Task: estimate the r2SCAN on r2SCAN+rVV10 geometries result for a surface O atom (bonded to H and Zr, and to Zr of the adsorbate; 0.4 Å above the adsorbate-free surface's top heavy atom) beside the adsorbed product of the step O-H* + ZrBr4 → O-ZrBr3* + HBr on hydroxylated monoclinic ZrO2(-111) surface (4.5 bridging OH/nm²) (coverage 0.75 per nm²) (remark: the product may have lower forms).
Answer: atoms-in-molecules (AIM) charge on O in the ground state -1.33 e and O Bader charge (core-hole state, incl. hole charge) -0.85 e